First-principles data

B3LYP-D4/C-PCM gives the first transition state in the aqueous cleavage of the Si-Ge bond of SiF3-Ge(SiH3)3 (a cluster model of SiGe) by HF (3 further explicit waters, etchant at 1 mol/L, associative path; at this point: Si-F forms and H transfer) a Si-Ge distance (bond to the leaving group) of 2.369 Å, a magnitude of the imaginary frequency of 132 cm-1, a Si-F distance (forming bond) of 2.416 Å and an angle between the forming bond and the bond to the leaving group of 80 degrees.
B3LYP-D4/C-PCM predicts that the second transition state in the aqueous oxidation of the Si-Ge bond of Si(OH)-Ge at a corner of a ten-atom cage cut from silicon and capped with H, as on a (111) face, with Si elsewhere (a cluster model of SiGe) by H2O2 (3 further explicit waters, etchant at 1 mol/L, multistep oxidation; at this point: H transfer) has a Si-Ge distance (bond to the leaving group) of 2.622 Å and a magnitude of the imaginary frequency of 566 cm-1.